First-principles data

| Crystal | Space group | Functional | Free-carrier plasma energy without interband screening [eV] | Lowest bare plasma energy over all polarisations [eV] | Lowest plasmon energy [eV] | LSPR quality factor −ε′/ε″ (λ = 633 nm) | Solar absorptance of an opaque sample [%] | VLT (10 nm film) [%] |
|---|---|---|---|---|---|---|---|---|
| La5Zn | P4/mmm | r2SCAN | 3.11 | 2.08 | 9.34 | 0.38 | 35 | 21 |